Simulation summary

TiPtCoCu [P21/m, no. 11]
functional: r²SCAN
mean interatomic distance between copper and its 12 nearest neighbouring atoms: 2.618 Å
mean interatomic distance between cobalt and its 12 nearest neighbouring atoms: 2.637 Å

Cu3Pd3Au6In4 [Fmmm, no. 69]
functional: r²SCAN
mean interatomic distance between copper and its 12 nearest neighbouring atoms: 2.859 Å

Ti8Pd2CoCu [C2/m]
functional: r²SCAN
mean interatomic distance between copper and its 12 nearest neighbouring atoms: 2.824 Å
mean interatomic distance between cobalt and its 12 nearest neighbouring atoms: 2.790 Å

FePd8Cu2 [C2/m, no. 12]
functional: r²SCAN
mean interatomic distance between copper and its 12 nearest neighbouring atoms: 2.702 Å

FeCu3PtPd4 [Fmm2, no. 42]
functional: r²SCAN
mean interatomic distance between copper and its 12 nearest neighbouring atoms: 2.667 Å

Ca2Zn2CuAl [Cmcm]
functional: r²SCAN
mean interatomic distance between copper and its 12 nearest neighbouring atoms: 2.968 Å

FePd3Cu [C2/m]
functional: GGA-PBEsol
mean interatomic distance between copper and its 12 nearest neighbouring atoms: 2.647 Å

Co2Ni2CuRu2 [Pm, no. 6]
functional: GGA-PBEsol
mean interatomic distance between copper and its 12 nearest neighbouring atoms: 2.563 Å
mean interatomic distance between ruthenium and its 12 nearest neighbouring atoms: 2.554 Å